Simulation summary

Compound & Theory & Remark & Result \\
\hline
isolated Mo adatom on Ta(110) whose top layer contains Ni at a fraction of 1/4 & GGA-PBEsol & the added element's arrangement is assumed & distance to the nearest Ni atom (at its lowest site) 2.37 Å; height above the clean surface's outermost atom (at its lowest site) 1.24 Å; Bader charge (at its lowest site) -0.35 e; magnitude of its Hirshfeld spin moment (at its lowest site) 0.00 μB \\
single manganese atom on the (111) face of nickel & RPBE & - & distance to the nearest Ni atom (at the easiest hop's saddle) 2.35 Å; height above the clean surface's outermost atom (at the easiest hop's saddle) 1.91 Å; Bader charge (at the easiest hop's saddle) 0.52 e; magnitude of its Hirshfeld spin moment (at the easiest hop's saddle) 4.40 μB \\